First-principles data

Calculations on a surface Cu atom (bonded to 8 Cu, and to F of the adsorbate; 0.1 Å above the adsorbate-free surface's top heavy atom; one of 4 alike) beside reacted NF3 (split into FN (on Cu) and 2 × F (on Cu)) on Cu(100) (clean surface) (adsorption density 0.99 nm⁻²) with RPBE ΔSCF on r²SCAN+rVV10 geometries (remark: its lab check passed, but had no case like this; other products may be lower) yield a Cu 2p3/2 core-level binding energy relative to E_F (calibrated against one experimental peak) of 932.16 eV and a Cu 2p3/2 core-level shift with respect to the substrate line of -0.65 eV.